Computed values

[r2SCAN] Al3CoHf2 (P63/mmc, no. 194): nearest neighbours (Co–Al) = 2.55 Å, nearest neighbours (Hf–Al) = 2.97 Å
[r2SCAN] InNb3Ti4 (P4/mmm, no. 123): nearest neighbours (Ti–Nb) = 2.81 Å, nearest neighbours (Ti–In) = 2.90 Å
[r²SCAN+rVV10] Cs2K3H5 (C2/m): nearest neighbours (K–H) = 2.61 Å, nearest neighbours (Cs–H) = 3.12 Å
[r2SCAN] Zn4MoNb (F-43m, no. 216): nearest neighbours (Zn–Zn) = 2.46 Å, nearest neighbours (Mo–Zn) = 2.89 Å, nearest neighbours (Nb–Zn) = 2.89 Å
[r2SCAN] Ir2HfSc (P4/mmm, no. 123): nearest neighbours (Hf–Ir) = 2.80 Å, nearest neighbours (Sc–Ir) = 2.83 Å
[r2SCAN] In5Pd2Ca (Immm, no. 71): nearest neighbours (Pd–In) = 2.65 Å, nearest neighbours (Ca–Pd) = 3.41 Å
[r2SCAN] Zr3MnSe6 (R-3, no. 148): nearest neighbours (Mn–Se) = 2.67 Å, nearest neighbours (Zr–Se) = 2.71 Å
[r2SCAN] Zn3Pd3Mg (R-3m, no. 166): nearest neighbours (Pd–Zn) = 2.58 Å, nearest neighbours (Mg–Pd) = 2.63 Å
[r2SCAN] InZn2Rh5Y2 (P4/mbm, no. 127): nearest neighbours (Rh–Zn) = 2.48 Å, nearest neighbours (Y–Zn) = 2.74 Å, nearest neighbours (Rh–In) = 2.78 Å
[r2SCAN] NbFeRbSe3 (P21/m, no. 11): nearest neighbours (Fe–Se) = 2.41 Å, nearest neighbours (Nb–Se) = 2.59 Å, nearest neighbours (Rb–Se) = 3.36 Å
[r2SCAN] Np3PaTl4O12 (C2/m, no. 12): nearest neighbours (Np–O) = 2.01 Å, nearest neighbours (Pa–O) = 2.14 Å, nearest neighbours (Tl–O) = 3.05 Å
[r2SCAN] Ni14CoMg (Amm2, no. 38): nearest neighbours (Co–Ni) = 2.44 Å, nearest neighbours (Ni–Ni) = 2.45 Å, nearest neighbours (Mg–Ni) = 2.48 Å
[r2SCAN] ZrCo6Ga5 (Cmmm): nearest neighbours (Co–Ga) = 2.47 Å, nearest neighbours (Zr–Co) = 2.58 Å
[r2SCAN] LaNiIn6 (P4/mmm): nearest neighbours (In–In) = 2.71 Å, nearest neighbours (Ni–In) = 2.72 Å, nearest neighbours (La–In) = 3.52 Å
[r2SCAN] Al3Sr (Pmmn, no. 59): nearest neighbours (Al–Al) = 2.73 Å, nearest neighbours (Sr–Al) = 3.33 Å
[r²SCAN+rVV10] CuAgCl4 (C2/c, no. 15): nearest neighbours (Cu–Cl) = 2.25 Å, nearest neighbours (Ag–Cl) = 2.43 Å